{"formula": "2 added H at a regular Si-Si bond near the Si4O5N2/Si(001) interface", "case": "0.1 Å into the a-Si4O5N2 from interface 2", "xc": "HSE06", "remark": "one site in one model", "net magnetic moment (spin only) in charge state 0 [Bohr magnetons]": 0.00}
{"formula": "O vacancy near the interface of nitrided SiO2 on 4H-SiC(11-20)", "case": "2-coordinated site (all Si) in amorphous SiO2, 5.3 Å away from interface 1", "xc": "HSE06", "remark": "one site in one model", "net magnetic moment (spin only) in charge state +2 [Bohr magnetons]": 0.00, "smallest Si-Si interatomic distance across the vacant site (charge state +2) [Å]": 4.68}
{"formula": "one O2 molecule on free-standing monolayer 1H-MoS2 with one Mo vacancy", "case": "in its physisorption well", "xc": "RPBE-D3(0) on r²SCAN+rVV10 geometries", "remark": "the molecule can also react with the sheet", "total spin moment Ms [Bohr magnetons]": 2}
{"formula": "one F atom on free-standing graphene with a six-atom hole (one ring) whose 6 rim atoms are replaced by N", "case": "at the transition state for passing through", "xc": "RPBE-D3(0) on r²SCAN+rVV10 geometries", "total spin moment Ms [Bohr magnetons]": 0.99}